| formula | theory | remark | adatom-surface atom exchange rate per path at 25 °C [s⁻¹] | adatom-surface atom exchange rate per path at 100 °C [s⁻¹] | adatom-surface atom exchange rate per path at 250 °C [s⁻¹] | adatom-surface atom exchange rate per path at 400 °C [s⁻¹] |
|---|---|---|---|---|---|---|
| W adatom on Cu(100) | transition-state theory on PBEsol with r2SCAN+rVV10's prefactor | the same calculation in r2SCAN+rVV10 missed its lab check on barriers; functionals disagree on its spin; the prefactor is assumed, and may be tenfold off | 3000 | 190000 | 2.1e+07 | 2.8e+08 |